crystal & system & functional & remark & e33 piezoelectric coefficient [C/m2] & e31 piezoelectric coefficient [C/m2] & e32 piezoelectric coefficient [C/m2] & e15 piezoelectric coefficient [C/m2] & e24 piezoelectric coefficient [C/m2] \\
\hline
polar orthorhombic (Pca21) HfO2 with Ce on 12.5% of the cation sites & 0 GPa, Hf28Ce4O64 quasirandom supercell, single configuration, single domain, 1-axis on the long axis, 3-axis on the polarization vector as defined from cubic fluorite & r2SCAN+rVV10 & not checked against measurements & -1.57 & -1.48 & -1.38 & -0.18 & 0.64 \\